Simulation summary

With r2SCAN+DMFT at 600 K with a fixed double counting, we obtain for Cu2NiCo (space group P-6m2, no. 187) (double counting: fixed, bands: r2scan, kelvin: 600) (remark: with mostly assumed scattering) a paramagnetic DMFT electronic thermal conductivity at 600 K of 39.5 W/mK.
With r2SCAN+DMFT at 600 K with a fixed double counting, we obtain for Cu3LaSr2O6 (space group Cmcm, no. 63) (double counting: fixed, bands: r2scan, kelvin: 600) (remark: with mostly assumed scattering) a paramagnetic DMFT electronic thermal conductivity at 600 K of 4.3 W/mK.
Calculations on VRh2O6 (space group P42/mnm, no. 136) (double counting: fixed, bands: r2scan, kelvin: 600) with r2SCAN+DMFT at 600 K with a fixed double counting (remark: with mostly assumed scattering) yield a paramagnetic DMFT electronic thermal conductivity at 600 K of 3.4 W/mK.
With r2SCAN+DMFT at 600 K, we obtain for Cu3Rh4O8 (space group R-3m) (double counting: following, bands: r2scan, kelvin: 600) (remark: with mostly assumed scattering) a paramagnetic DMFT electronic thermal conductivity at 600 K of 1.5 W/mK.